Calculated properties

| Formula | Space group | Functional | Result |
|---|---|---|---|
| Na2AgCl3 | Immm | PBEsol+D3(BJ) | average electron effective mass 0.37 m₀ |
| ZnPb3S3Se | Amm2, orthorhombic | HSE06 | average volume per atom 25.1 Å^3/atom |